orthorhombic Fe1 Ir2 Ru1 (space group Pmmm); r2SCAN + SOC; orbital moments (spins along a, Fe): 0.081 μB
monoclinic Ba2 Bi4 Ca3 (space group P2<sub>1</sub>/c); r2SCAN + SOC (remark: The undoped crystal's own electrons and holes change the coefficient by 10 μV/K or more up to 10¹⁸ per cm³ at 300 K, up to 10¹⁹ at 600 K and up to 10²⁰ at 900 K, and the second set's often at heavier doping and lower temperature too. Those values hang on the gap, and on giving electrons and holes the same relaxation time. r2SCAN usually makes a gap too narrow. HSE06 gives these bands a gap of 0.31 eV); undoped Seebeck coefficient (third, 300 K): -2 μV/K
monoclinic Ba2 N1 Sb1 Zn1 (space group P2<sub>1</sub>/m); r2SCAN + SOC (remark: The undoped crystal's own electrons and holes change the coefficient by 10 μV/K or more up to 10¹⁸ per cm³ at 600 K and up to 10¹⁹ at 900 K, and the second set's often at heavier doping and lower temperature too. Those values hang on the gap, and on giving electrons and holes the same relaxation time. r2SCAN usually makes a gap too narrow. HSE06 gives these bands a gap of 0.96 eV); undoped Seebeck coefficient (third, 300 K): -141 μV/K
tetragonal Ir1 Rh2 Ti1 (space group P4/mmm); r2SCAN meta-GGA; field gradient Vzz (Ir): -7.63 ×10²¹ V/m²; field gradient's asymmetry (Ir): 0.00; quadrupole coupling size (Ir): 150 MHz; highest NQR line (Ir): 75.2 MHz
monoclinic ZrO<sub>2</sub> (space group P2<sub>1</sub>/c), Ca substitutional on Zr complexed with a N substitutional on O (Ca<sub>Zr</sub>–N<sub>O</sub>); HSE06 hybrid DFT (remark: Ca_Zr–N_O(-1) is lower with its parts further apart); metastable transition level above valence band (-1/-2): 2.53 eV; metastable transition level below conduction band (-1/-2): 2.76 eV
hexagonal Ca1 Pt2 Sn1 (space group P6<sub>3</sub>/mmc); r2SCAN meta-GGA; field gradient Vzz (Pt): -6.34 ×10²¹ V/m²; field gradient's asymmetry (Pt): 0.00
orthorhombic Ca1 Ni2 O10 P2 (space group Fddd); r2SCAN+U; resistivity times mean free path along worst axis: 63.8 ×10⁻¹⁶ Ω m²; spin polarisation of current: 100 %
maslovite (BiPtTe); r2SCAN+rVV10; field gradient Vzz (Pt): -1.51 ×10²¹ V/m²; field gradient's asymmetry (Pt): 0.00
LaIrAs2 (space group R-3m); r2SCAN meta-GGA; field gradient Vzz (Ir): 4.56 ×10²¹ V/m²; field gradient's asymmetry (Ir): 0.00
amorphous BaO/InP stack; r2SCAN with hybrid band edges (remark: a learned potential made the glass; this method failed its lab check); electron barrier: 1.844 eV
tetragonal Au1 Ba5 Rh2 (space group I4/mcm), Mössbauer signal from 197Au nuclei; r2SCAN meta-GGA; quadrupole splitting (Au): -1.62 mm/s; field gradient Vzz (Au): -15.3 ×10²¹ V/m²; field gradient's asymmetry (Au): 0.00
Hg2CdS3 (space group Cmc21); r2SCAN+rVV10; field gradient Vzz (Hg): 1.14 ×10²¹ V/m²; field gradient's asymmetry (Hg): 0.48; quadrupole coupling size (Hg): 10.7 MHz; highest NQR line (Hg): 5.53 MHz
hexagonal Cr1 Fe1 Rh1 (space group P-6m2); r2SCAN + SOC; orbital moments (spins along c, Cr): 0.008 μB; orbital moments (spins along c, Fe): 0.054 μB; orbital moments (spins along a, Cr): -0.005 μB; orbital moments (spins along a, Fe): 0.054 μB
PtCu4Au (space group Pmmm); r2SCAN meta-GGA; field gradient Vzz (Pt): -11.6 ×10²¹ V/m²; field gradient's asymmetry (Pt): 0.58; field gradient Vzz (Au): -8.21 ×10²¹ V/m²; field gradient's asymmetry (Au): 0.93; quadrupole coupling size (Au): 109 MHz; highest NQR line (Au): 61.6 MHz
orthorhombic Pt1 Sn8 Y4 (space group Pmm2); r2SCAN meta-GGA; field gradient Vzz (Pt): -1.90 ×10²¹ V/m²; field gradient's asymmetry (Pt): 0.91
Fe4CoGe2 (space group R-3m); r2SCAN meta-GGA; lowest plasmon: 19.25 eV
trigonal Al3 Co4 Ti2 (space group P-3m1); r2SCAN + SOC; orbital moments (spins along c, Ti): -0.012 μB
TlDySe2 (space group R-3m), interstitial H; HSE06 hybrid DFT (remark: 4f levels left out); transition level above valence band (+1/-1): 0.34 eV; transition level below conduction band (+1/-1): 1.36 eV
monoclinic Ba8 Sb1 Sn2 (space group C2/m); r2SCAN meta-GGA; states at Fermi level with spin-orbit coupling: 0.30 per eV per atom
rhombohedral F12 Hg3 Li1 Rb2 (space group R-3); r2SCAN meta-GGA; magnetisation: 0.12 T
Ba2OSe (space group Pmn21), N on O's site, in the growth that favours it most; r2SCAN+rVV10 with HSE06 band edges; formation energy with Fermi level at valence band top (charge 0): 1.03 eV
amorphous-SiO<sub>2</sub>/mostly crystalline HfO<sub>2</sub> interface with a layer of sodium oxide; r2SCAN with HSE06's opening (remark: a learned potential made the glass); computed slab gap: 4.450 eV
tetragonal Fe5 Nb1 V4 (space group P4/mmm); r2SCAN + SOC; orbital moments (spins along c, Nb): -0.009 μB
tetragonal Ag1 Pd6 Pt1 (space group P4/mmm); r2SCAN + SOC; magnetic anisotropy constant: -1.69 MJ/m³; magnetic anisotropy energy: -0.18 meV per magnetic atom
AlAs(111)A on a PbBr<sub>2</sub>(001) substrate; r2SCAN+rVV10; work of separation: 0.55 J/m²; shortest distance across: 2.39 Å; interface dipole: 0.38 eV
tetragonal Ir1 Ni5 Zn4 (space group P4/mmm), Mössbauer signal from 193Ir nuclei; r2SCAN meta-GGA; quadrupole splitting (Ir): 0.24 mm/s; field gradient Vzz (Ir): 1.54 ×10²¹ V/m²; field gradient's asymmetry (Ir): 0.00
tetragonal Al1 Co2 Hf2 Ir2 Zn1 (space group P-4m2); r2SCAN meta-GGA; field gradient Vzz (Ir): 1.41 ×10²¹ V/m²; field gradient's asymmetry (Ir): 0.84
monoclinic ordered CuInTe<sub>1.5</sub>S<sub>0.5</sub> (space group C2); r2SCAN+rVV10; rms displacement at 298 K (Cu, a): 0.134 Å; rms displacement at 298 K (Cu, b): 0.136 Å; rms displacement at 298 K (Cu, c): 0.137 Å; rms displacement at 298 K (In, a): 0.115 Å; rms displacement at 298 K (In, b): 0.118 Å; rms displacement at 298 K (In, c): 0.116 Å
Ag<sub>2</sub>SiS<sub>3</sub>(001) on a BP(100) substrate; r2SCAN+rVV10; shortest distance across: 1.87 Å
I-42d ZnSnSb2(101) on I-42d AgGaTe2(101), fit 2; r2SCAN+rVV10 (remark: this method missed its lab check); valence offset (film less substrate): 0.32 eV; conduction offset (film less substrate): -0.24 eV
tetragonal Ag1 Cr1 Pd6 (space group P4/mmm); r2SCAN + SOC; orbital moments (spins along c, Cr): 0.016 μB; orbital moments (spins along a, Cr): 0.024 μB
MgGeAs<sub>2</sub>(110) on a La<sub>2</sub>Si<sub>2</sub>O<sub>7</sub>(001) substrate; r2SCAN+rVV10; interface dipole: 0.65 eV